r2SCAN+rVV10 run on adsorbate-free Sc₂O₃(111) (bixbyite), top Sc atom (originally bonded to 5 O) carrying 3 CH3COO (the surface has 3 H on its O atoms), lateral cell area of 1.67 nm² (remark: a state may be metastable) finished: Bader partial charge on the scandium atom = 2.09 e, total Bader charge on the ligands = -2.39 e, Sc atom outward displacement = 0.10 Å, shortest bond distance from the Sc atom to the surface = 1.93 Å, number of surface atoms still bonded to the Sc atom = 3